DFT results

orthorhombic tantalum oxide (Ta<sub>2</sub>O<sub>5</sub>) [Pmmn, orthorhombic], (010) surface plane, 6.6 Å thick | r2SCAN | electron affinity χ: 3.45 eV [observed: Ta2O5 (phase not stated): electron affinity 3.2 eV]
rhombohedral WSSe [R3m, rhombohedral], nanosheet, 2 layers thick | rSCAN (remark: doubtful) | E<sub>vac</sub> − E<sub>VBM</sub>: 4.46 eV
trigonal iron chloride (FeCl<sub>3</sub>) [P312, trigonal], nanosheet, 1L | rev-vdW-DF2 | E<sub>vac</sub> − E<sub>VBM</sub>: 7.23 eV
indium selenide (InSe), Pb<sub>In</sub> defect in a sheet, substitution level 1/18 | PBE+D3 | work function φ: 4.84 eV
monoclinic SnWTe<sub>3</sub>Se [C2/m, monoclinic] | PET-OMAD-S (machine-learned potential) (remark: doubtful: it relaxed to a cell whose proportions differ from the given one's by over 8%) | bulk modulus B<sub>0</sub>: 21 GPa
TaNbCN [R3m], (11-20) surface, 6.3 Å film | PBE | electronic density of states near the Fermi level (within about 0.2 eV): 0.548 states/eV per atom
calcite-type AlBO<sub>3</sub>, Hg<sub>Al</sub> defect, substitution level 1/8 | r2SCAN | M<sub>tot</sub> per cell: 1 μB | largest single-site spin moment (m<sub>max</sub>): 0.195 μB
rhombohedral indium gallium aluminum arsenide (InGa<sub>2</sub>AlAs<sub>4</sub>) [R3m, rhombohedral], Sb<sub>As</sub> defect (next to 4 Ga), substitution level 1/16 | HSE06+D3(BJ) | calculated largest spacing between adjacent energy levels near the Fermi level: 0.765 eV | calculated gap between the highest occupied and lowest unoccupied levels: 0.765 eV
rhombohedral BiSbSeTe<sub>2</sub> [R3m, rhombohedral] | SevenNet-0+D3(BJ) (machine-learned potential) | average volume per atom: 30.9 A^3/atom
rhombohedral magnesium zinc sulfide (Mg<sub>2</sub>Zn<sub>3</sub>S<sub>5</sub>) [R3m, rhombohedral], Sb<sub>Mg</sub> defect (site 2 of 2), substitution level 1/8 | PW91 | M<sub>tot</sub> per cell: 1 μB | largest single-site spin moment (m<sub>max</sub>): 0.230 μB
orthorhombic hafnium zirconium titanium oxide (HfZrTi<sub>2</sub>O<sub>8</sub>) [C222, orthorhombic] | MACE-MPA-0 (machine-learned potential) | mixing enthalpy with respect to C222 HfTi<sub>3</sub>O<sub>8</sub> and C222 HfZr<sub>3</sub>O<sub>8</sub>: 21.20 meV/atom
triclinic Sb<sub>4</sub>SeTe<sub>5</sub> [P-1, triclinic] | PET-OMAD-S+D3(BJ) (machine-learned potential) | average volume per atom: 28.8 A^3/atom
FeCo8Se6S2 [I4/mmm] | PET-OMat-S (machine-learned potential) | formation energy per atom: -0.27 eV per atom
CdHgSSe [P3m1], Te substituting for Se, 1 in 9 | HSEsol | calculated largest spacing between adjacent energy levels near the Fermi level: 0.704 eV | calculated gap between the highest occupied and lowest unoccupied levels: 0.704 eV
zinc-blende CdTe [F-43m], (110) surface, 11.3 Å film | revPBE+D3 | E<sub>vac</sub> − E<sub>VBM</sub>: 5.10 eV [observed: ionisation energy 5.78 eV ((110) face, photothreshold)]
RbYCdAs2 [Cmc21], (010) surface, 22.5 Å film | PET-OMat-S (machine-learned potential) | surface energy per unit area: 0.73 J/m²
TiB [Pnma], (001) surface, 9.0 Å film | rev-vdW-DF2 | work function φ: 3.87 eV
cubic vanadium nickel silicide (VNiSi) [F-43m, cubic], (110) surface plane, 7.7 Å thick | PBEsol | work function φ: 4.87 eV
Cu [Fm-3m], (001) surface, 7.2 Å film | PBEsol (remark: doubtful: it includes the strain energy of another functional's geometry) | surface energy per unit area: 1.79 J/m² [observed: Cu (Fm-3m): mean surface energy 1.73 J/m² (at high temperature, zero creep)]
hexagonal close-packed Ir, neutral O<sub>i</sub> defect, 36-atom cell, chemical potentials of the pure elements | SevenNet-l3i5 (machine-learned potential) | E<sub>f</sub>: 3.18 eV
monoclinic SnGe<sub>2</sub>Si<sub>3</sub>N<sub>8</sub> [Pm, monoclinic], neutral Sn<sub>Si</sub> defect (site 3 of 3), 28-atom cell, chemical potentials of the pure elements | LDA (remark: doubtful: it includes the strain energy of another functional's geometry) | E<sub>f</sub>: 2.74 eV
monoclinic scandium tantalum lead germanide (ScTaPb<sub>2</sub>Ge<sub>2</sub>) [C2, monoclinic] | PBE | electronic density of states near the Fermi level (within about 0.4 eV): 0.479 states/eV per atom
WMo3 [Cmmm], Ta substituting for Mo (next to 8 Mo), 16.7% Ta | r²SCAN+rVV10 | electronic density of states near the Fermi level (within about 0.4 eV): 0.468 states/eV per atom
orthorhombic Al<sub>2</sub>InAs<sub>2</sub>Sb [Imm2, orthorhombic] | HSE06@PBE | calculated E<sub>g</sub>^dir: 1.207 eV